non-polar orthorhombic (Pbcn) Hf0.5Zr0.5O2 with W on 12.5% of the cation sites and charge-compensating vacancies on 6.25% of the cation sites, relaxed lattice parameters and positions (zero stress), one Zr14Hf12W4O64 SQS, no configurational averaging by r²SCAN+rVV10 -> effective coordination number of tungsten 5.4, mean W bond length 1.892 Å, effective coordination number of hafnium 6.0, mean Hf bond length 2.095 Å, effective coordination number of zirconium 6.1, mean Zr bond length 2.125 Å
antipolar orthorhombic (Pbca) HfO2 with W on 6.25% of the cation sites and charge-compensating vacancies on 3.12% of the cation sites, relaxed lattice parameters and positions (zero stress), one Hf29W2O64 SQS, no configurational averaging by r²SCAN+rVV10 -> effective coordination number of tungsten 6.1, mean W bond length 1.967 Å, effective coordination number of hafnium 6.8, mean Hf bond length 2.129 Å, effective coordination number of oxygen 3.3, mean O bond length 2.111 Å